BaCaZnAs2 (Cmc21) / r2SCAN / V/N: 26.8 Å^3/atom
CsVAs₂S₇ (No. 5) / r2SCAN / V/N: 27.7 Å^3/atom